SnS2O6 (Pa-3) was studied in MACE-MPA-0 (machine-learned potential), where its volume equals 15.5 Å³/atom. Within r2SCAN+D4, Ga2AsSb (P3m1) (on the lattice of In2AsSb) is found to have a density of states within about 0.2 eV of the Fermi level of 0.049 states/eV per atom.